{"formula": "Pt₉Pd₃Sc₂Mg₂", "sg": "I4/mmm", "xc": "DFT-LDA", "remark": "doubtful: it includes the strain energy of another functional's geometry", "E_mix (ref. MgScPd₆ and MgScPt₆, both P4/mmm) [meV per atom]": -1.191}